Computed values

Compound	Space group	Case	Functional	Remark	Result
TaMo3Se7Te	P3m1	neutral Mo vacancy (site 1 of 3), 36-atom cell	r2SCAN+SOC	-	DOS within ~0.4 eV of E_F 0.367 states/eV per atom
Ge2Se3	R-3m	P incorporated on the Se sublattice (PSe) (6-fold site), sublattice concentration 1/21	hybrid DFT (HSE06)	-	DOS within ~0.4 eV of E_F 0.316 states/eV per atom
Nb2MoRu4Ag	P4/mmm	neutral missing Ag atom (VAg), 32-atom simulation cell	r2SCAN+SOC	-	DOS within ~0.4 eV of E_F 0.699 states/eV per atom
Sc3Au4	I4/mmm	-	vdW-DF2	doubtful: the average over energy may be far from the value at the Fermi level itself, and can even change the other way	DOS within ~0.4 eV of E_F 0.750 states/eV per atom
TiNbGa6	P4/mmm	-	hybrid DFT (HSE06)	-	DOS within ~0.4 eV of E_F 0.195 states/eV per atom
MgSc4PdCu2	R-3m	Au incorporated on the Pd sublattice (AuPd), sublattice concentration 1/4	hybrid DFT (HSE06)	-	DOS within ~0.4 eV of E_F 0.600 states/eV per atom
Zr3ZnO	Cmcm	-	DFT (r2SCAN)	-	DOS within ~0.4 eV of E_F 0.630 states/eV per atom; G_H 82.76 GPa; Young's modulus (Voigt–Reuss–Hill average) 208.2 GPa; Poisson's ratio (Hill) 0.258; longitudinal sound velocity v_l (polycrystalline) 6.034 km s⁻¹; transverse sound velocity v_t of the polycrystalline aggregate 3.447 km s⁻¹
Hf3Ir2Au3	P-62m	Cd substituting for Au, 1 in 9	r2SCAN+SOC	doubtful	DOS within ~0.4 eV of E_F 0.450 states/eV per atom
HfSb2	P4/nmm	neutral Sb vacancy (5-fold site), 24-atom cell	optB88-vdW	-	DOS within ~0.4 eV of E_F 0.408 states/eV per atom
CoPt4Ni3Si4	Pm	neutral Si vacancy (next to 2 Co, 4 Ni and 3 Pt), 24-atom cell	hybrid DFT (HSE06)	-	DOS within ~0.4 eV of E_F 0.358 states/eV per atom
Cu7Si	Fm-3m	As incorporated on the Si sublattice (AsSi), sublattice concentration 1/4	GAM	-	DOS within ~0.4 eV of E_F 0.257 states/eV per atom
MoSi2-type Ti2Pd	I4/mmm	-	BEEF-vdW	-	DOS within ~0.4 eV of E_F 0.833 states/eV per atom
Mo12CoIr3	Fm-3	-	DFT (r2SCAN)	-	DOS within ~0.4 eV of E_F 0.952 states/eV per atom; spin polarization near the Fermi level -7.75 %; largest local magnetic moment (spin contribution) 1.848 μB; mixing energy relative to Mo3Ir and Mo3Co in the Pm-3n structure -4.698 meV/atom
Ti4NbCN4	R-3m	-	DFT (r2SCAN)	-	DOS within ~0.4 eV of E_F 0.382 states/eV per atom
PtNi3Al4	I4/mmm	neutral missing Pt atom (VPt), 32-atom simulation cell	DFT (PBEsol)	-	DOS within ~0.4 eV of E_F 0.432 states/eV per atom
Li2Ta3N5	C2/m	-	DFT (r2SCAN)	-	DOS within ~0.4 eV of E_F 0.165 states/eV per atom
φ-AgIn2	-	Nb incorporated on the In sublattice (NbIn), sublattice concentration 1/16	hybrid DFT (HSE06)	-	DOS within ~0.4 eV of E_F 0.402 states/eV per atom
Y4ScS4	I4/m	In incorporated on the Sc sublattice (InSc), sublattice concentration 1/4	DFT (PBEsol)	-	DOS within ~0.4 eV of E_F 0.518 states/eV per atom
Zr4NiSn	P4/mcc	-	HISS	-	DOS within ~0.4 eV of E_F 0.757 states/eV per atom
TaTi5C4Si2	P-3m1	-	DFT (PBEsol)	-	DOS within ~0.4 eV of E_F 0.312 states/eV per atom
Fe2CoPd	P4/mmm	Pt incorporated on the Pd sublattice (PtPd) (site 1 of 2), 16.7% Pt doping	mBEEF	-	DOS within ~0.4 eV of E_F 0.576 states/eV per atom; spin polarization near the Fermi level -57.73 %; total magnetic moment per cell 49.17 μB; largest local magnetic moment (spin contribution) 3.227 μB
Ba3Fe2AlO9	P-3m1	-	SCAN+rVV10	-	DOS within ~0.4 eV of E_F 0.287 states/eV per atom; spin polarization near the Fermi level 19.75 %; largest local magnetic moment (spin contribution) 3.112 μB
Ge6C	R3m	neutral C vacancy (site 1 of 2), 42-atom cell	DFT (PBEsol)	-	DOS within ~0.4 eV of E_F 0.170 states/eV per atom
MgZnLa2Sn2	Immm	-	r2SCAN+SOC	-	DOS within ~0.4 eV of E_F 0.461 states/eV per atom; mixing energy relative to MgLaSn and ZnLaSn in the I4/mmm structure -0.194 meV/atom
Hf5ZrC4N2	P3m1	-	HISS	-	DOS within ~0.4 eV of E_F 0.125 states/eV per atom
In3Se	C2/m	-	DFT (r2SCAN)	-	DOS within ~0.4 eV of E_F 0.354 states/eV per atom
Zr3TaSe8	-	neutral missing Se atom (VSe) (site 1 of 4) in a sheet, 36-atom simulation cell	DFT (PBEsol)	-	DOS within ~0.4 eV of E_F 0.326 states/eV per atom
MgVRuCo	F-43m	neutral antisite Mg on the Co sublattice (Mg_Co), 32-atom simulation cell	DFT (r2SCAN)	doubtful: the average over energy may be far from the value at the Fermi level itself, and can even change the other way	DOS within ~0.4 eV of E_F 0.386 states/eV per atom
Pt13Ag3	P-6m2	neutral missing Pt atom (VPt) (next to 2 Ag and 10 Pt), 48-atom simulation cell	BLYP	-	DOS within ~0.4 eV of E_F 1.084 states/eV per atom
Nb2Ni3	C2/m	-	hybrid DFT (HSE06)	-	DOS within ~0.4 eV of E_F 0.651 states/eV per atom
LaAu2Ge2	I4/mmm	neutral missing Au atom (VAu), 25-atom simulation cell	r2SCAN+SOC	-	DOS within ~0.4 eV of E_F 0.314 states/eV per atom
Ti2Pd2InGa	P-6m2	Zr incorporated on the Ti sublattice (ZrTi), sublattice concentration 1/12	DFT (PBEsol)	-	DOS within ~0.4 eV of E_F 0.693 states/eV per atom